A free-standing 2D crystal of CaPS3 in R-3 (1-layer) was studied in r²SCAN+D3(BJ), where its directionally averaged hole effective mass (harmonic mean) equals 1.976 m_e.

Cs2N3Cl in P4/mbm was studied in GGA-PBEsol (remark: doubtful), where its directionally averaged hole effective mass (harmonic mean) equals 2.640 m_e.

chromium selenide bromide in P3m1 was studied in r²SCAN+rVV10, where its directionally averaged hole effective mass (harmonic mean) equals 1.399 m_e, its Voigt–Reuss–Hill shear modulus equals 18.86 GPa, its E_Hill equals 47.20 GPa, its elastic stiffness coefficient c11 equals 106.8 GPa, its elastic stiffness coefficient c12 equals 25.72 GPa and its elastic stiffness coefficient c13 equals 11.29 GPa.

Sr5N2Se2 in C2/m was studied in GGA-PBEsol, where its directionally averaged hole effective mass (harmonic mean) equals 1.461 m_e, its Voigt–Reuss–Hill shear modulus equals 22.93 GPa, its E_Hill equals 59.34 GPa, its frequency of the highest optical mode at Γ in the computed cell equals 365.6 1/cm, its isotropic Poisson ratio (VRH) equals 0.294 and its speed of sound (longitudinal, polycrystalline) equals 4.193 km s⁻¹.

FrCrSe2 in R-3m was studied in r²SCAN, where its directionally averaged hole effective mass (harmonic mean) equals 0.594 m_e and its maximum site-projected spin moment equals 3.181 μ_B.

In2ZrCl6 in C2/m was studied in SOGGA (remark: doubtful), where its directionally averaged hole effective mass (harmonic mean) equals 0.894 m_e.

Within GGA-PBEsol, Al6AsP5 in R3 is found to have a directionally averaged hole effective mass (harmonic mean) of 0.419 m_e and an optical transition energy (median) of 4.579 eV.

A free-standing 2D crystal of yttrium(III) bromide in R-3 (1-layer) was studied in r²SCAN+D3(BJ) (remark: doubtful), where its directionally averaged hole effective mass (harmonic mean) equals 1.405 m_e.

Within r²SCAN, Al4In2PSb5 in Aem2 is found to have a directionally averaged hole effective mass (harmonic mean) of 0.182 m_e and a ΔH_mix relative to In6PSb5 (Pmm2) and Al6PSb5 (Pmm2) of 2.643 meV/atom.

A sheet of Sn2ZnO3 in Pmn21 (2 layers) was studied in rVV10, where its directionally averaged hole effective mass (harmonic mean) equals 1.862 m_e.

Within HSE12s, K2NaNbO4 in I-4 (remark: doubtful) is found to have a directionally averaged hole effective mass (harmonic mean) of 4.266 m_e.

Within r²SCAN+D3(BJ), Al5GaSe6 in Cm is found to have a directionally averaged hole effective mass (harmonic mean) of 0.458 m_e, a Voigt–Reuss–Hill shear modulus of 18.44 GPa, an E_Hill of 46.08 GPa, a ΔH_mix relative to GaSe (R-3m) and AlSe (R-3m) of -5.559 meV/atom and an isotropic Poisson ratio (VRH) of 0.249.

Within GGA-PBEsol, Rb5CuSb2 in R-3m is found to have a directionally averaged hole effective mass (harmonic mean) of 1.084 m_e.

Within TASK, KHBr2 in I4/mcm (remark: doubtful) is found to have a directionally averaged hole effective mass (harmonic mean) of 1.308 m_e.

Ca5MnP4 in Cm was studied in r²SCAN (remark: not the ground state; doubtful), where its directionally averaged hole effective mass (harmonic mean) equals 0.504 m_e.

Within GLLB-SC, As2S2Se in P2_1/c (remark: doubtful) is found to have a directionally averaged hole effective mass (harmonic mean) of 0.920 m_e.

Na4InBr5 in I4/m was studied in GGA-PBEsol, where its directionally averaged hole effective mass (harmonic mean) equals 0.490 m_e, its Voigt–Reuss–Hill shear modulus equals 9.92 GPa, its E_Hill equals 25.71 GPa, its elastic stiffness coefficient c11 equals 40.13 GPa and its elastic stiffness coefficient c12 equals 14.06 GPa.

Within HSE03, CuMoO4 in Cmcm (remark: doubtful) is found to have a directionally averaged hole effective mass (harmonic mean) of 3.657 m_e.

Within GGA-PBEsol, Sr2InGa3O8 in R-3m is found to have a directionally averaged hole effective mass (harmonic mean) of 3.957 m_e, a Voigt–Reuss–Hill shear modulus of 29.63 GPa, an E_Hill of 82.96 GPa, a frequency of the highest optical mode at Γ in the computed cell of 655.0 1/cm, a ΔH_mix relative to SrIn2O4 (Fd-3m) and SrGa2O4 (Fd-3m) of 4.222 meV/atom and an isotropic Poisson ratio (VRH) of 0.400.

Within LDA, Na2PdZnO4 in P2/m (remark: doubtful: the gap is so narrow that the bands may be inverted) is found to have a directionally averaged hole effective mass (harmonic mean) of 1.447 m_e.

Within rev-vdW-DF2, a free-standing 2D crystal of Hf2SnS4Se2 in Cm (1-layer) is found to have a directionally averaged hole effective mass (harmonic mean) of 0.323 m_e.

YMoN3 in Pmc2_1 was studied in GGA-PBEsol, where its directionally averaged hole effective mass (harmonic mean) equals 1.052 m_e, its Voigt–Reuss–Hill shear modulus equals 72.90 GPa, its E_Hill equals 188.6 GPa, its isotropic Poisson ratio (VRH) equals 0.294 and its speed of sound (longitudinal, polycrystalline) equals 6.474 km s⁻¹.

Within r²SCAN, strontium hexafluorogermanate in Fm-3m (remark: doubtful) is found to have a directionally averaged hole effective mass (harmonic mean) of 6.624 m_e.

Within GGA-PBEsol, Au4SiGeO6 in P1 (remark: doubtful) is found to have a directionally averaged hole effective mass (harmonic mean) of 1.132 m_e.

Within GGA-PBEsol, BeTlBr3 in C2/m is found to have a directionally averaged hole effective mass (harmonic mean) of 1.469 m_e, a Voigt–Reuss–Hill shear modulus of 5.82 GPa, an E_Hill of 14.91 GPa, an isotropic Poisson ratio (VRH) of 0.281 and a speed of sound (longitudinal, polycrystalline) of 1.898 km s⁻¹.

BaSrSH2 in C2/m was studied in r²SCAN, where its directionally averaged hole effective mass (harmonic mean) equals 0.665 m_e, its Voigt–Reuss–Hill shear modulus equals 24.21 GPa, its E_Hill equals 60.15 GPa, its ΔH_mix relative to Ba2SH2 (P-3m1) and Sr2SH2 (P-3m1) equals 11.82 meV/atom, its isotropic Poisson ratio (VRH) equals 0.242 and its speed of sound (longitudinal, polycrystalline) equals 4.409 km s⁻¹.

Within r²SCAN+D3(BJ), a free-standing 2D crystal of InSbSe3 in Cmc2_1 (1-layer) is found to have a directionally averaged hole effective mass (harmonic mean) of 0.334 m_e.

Within LDA, CaCu3Si3GeO12 in R-3 (remark: doubtful) is found to have a directionally averaged hole effective mass (harmonic mean) of 7.566 m_e.

Within vdW-DF-cx+SOC, KNaMnH6 in F-43m (remark: doubtful) is found to have a directionally averaged hole effective mass (harmonic mean) of 1.663 m_e.

HfTeHI in R3m was studied in r²SCAN+D3(BJ), where its directionally averaged hole effective mass (harmonic mean) equals 0.602 m_e.

BaSrZnSeO6 in F-43m was studied in HSEsol (remark: doubtful), where its directionally averaged hole effective mass (harmonic mean) equals 1.200 m_e.

Within GGA-PBEsol, Ta2SbO7F in Cmmm is found to have a directionally averaged hole effective mass (harmonic mean) of 2.173 m_e.